{"compound": "As4 Be2 Si1 Sn1", "space_group": "I-4, tetragonal", "method": "DFT-r2SCAN", "electron mass (in the ab plane) [m_e]": 0.27, "electron mass (along c) [m_e]": 0.66}
{"compound": "Rh1 Ti2", "space_group": "Cmcm, orthorhombic", "method": "DFT-r2SCAN", "shear modulus [GPa]": 66.5, "Young's modulus [GPa]": 176, "Poisson ratio": 0.33, "density [g/cm³]": 7.21, "hydrostatic bulk modulus [GPa]": 167, "universal anisotropy index": 0.34, "experimental value": "Rh1 Ti2 (phase not stated): density = 6.76 g/cm³"}
{"compound": "wurtz-kesterite Li2ZnSnS4", "method": "DFT-r2SCAN", "field gradient Vzz (Zn) [×10²¹ V/m²]": -0.56, "field gradient's asymmetry (Zn)": 0.31, "quadrupole coupling size (Zn) [MHz]": 1.65, "highest NQR line (Zn) [MHz]": 0.487, "field gradient Vzz (Sn) [×10²¹ V/m²]": 0.81, "field gradient's asymmetry (Sn)": 0.84}
{"compound": "Ba2 Co1 O6 Te1", "space_group": "C2/m, monoclinic", "method": "r²SCAN+U", "mean Bader charge (Ba) [e]": 1.62, "mean Bader charge (Co) [e]": 1.42, "mean Bader charge (Te) [e]": 3.38, "mean Bader charge (O) [e]": -1.34}
{"compound": "K2Sn2Si2O7", "space_group": "P-3m1", "method": "DFT-r2SCAN", "energy above hull [meV/atom]": 0.0, "cohesive energy [eV/atom]": 5.28, "density [g/cm³]": 3.95, "formation energy with spin-orbit coupling [eV/atom]": -2.398}
{"compound": "C-type GaP3O9", "method": "r²SCAN shifted to the HSE06 gap", "refractive index at long wavelengths": 1.61, "electronic permittivity": 2.58, "refractive index at 589 nm": 1.62, "birefringence at long wavelengths": 0.015, "birefringence at 589 nm": 0.016, "Abbe number": 84}
{"compound": "C20H14", "space_group": "P21", "method": "r²SCAN+rVV10", "nearest neighbours (C–H) [Å]": 1.07, "nearest neighbours (C–C) [Å]": 1.21}
{"compound": "Ce1 Li3 S6 Y2", "space_group": "C2/m, monoclinic", "method": "DFT-r2SCAN", "nearest neighbours (Li–S) [Å]": 2.66, "nearest neighbours (Y–S) [Å]": 2.74, "nearest neighbours (Ce–S) [Å]": 2.83}